DFT results

NaInGe (F-43m), Hg substituting for Na, 1 in 8 by r²SCAN+SOC => substitution energy E_sub 1.5 eV
SnPtS (#29), (100) face, 15.3 Å film by HSE => average distance from each atom to its closest neighbor 2.442 Å, extent of the slab's atomic coordinates along the surface normal 13.70 Å, shortest interatomic contact 2.350 Å
GaInAs₂ (#21), neutral In-on-As antisite defect (In_As) (site 2 of 2), 24-atom cell by rVV10 => total spin moment per cell 0.002 μB, maximum local spin moment 0.000 μB
Co₃Si₇ (#229), Ga-on-Si substitution (Ga_Si) (4-fold site), 1 in 28 by r²SCAN+rVV10 (remark: doubtful) => substitution energy E_sub -0.2 eV
V₂Ti₂C₃ (#12) by HSE12s => calculated E_gap 0.0 eV
RhSbS₃ (#11), ultrathin sheet, 3 layers by HSE06+D3(BJ) => calculated direct gap Eg,dir 1.209 eV
AlGa₃PAs₃ (#156), (112̄0) face, 7.9 Å film by AM05 (remark: doubtful: it includes the strain energy of another functional's geometry) => γ_surf 0.6 J/m2
Ru3IrCu2Al6 (P4/mmm), neutral Al vacancy (next to 6 Al and 8 Ru), 48-atom cell, from the pure elements by r²SCAN => defect formation enthalpy ΔHf 4.9 eV